DFT results

Compound; Symmetry; Functional; Result
WReTe₄; Pmmn; rev-vdW-DF2; "density 9.443 g/cm³; mean distance to the nearest neighbour 2.705 Å; lattice constant a 3.414 Å; lattice constant b 14.56 Å; lattice constant c 6.228 Å; mean distance from the W site to its 10 nearest neighbours 2.949 Å"
Zr4W; I4/m; r²SCAN; "density 8.425 g/cm³; mean distance to the nearest neighbour 2.856 Å; lattice constant a 7.928 Å; lattice constant c 3.442 Å; mean distance from the Zr site to its 14 nearest neighbours 3.267 Å"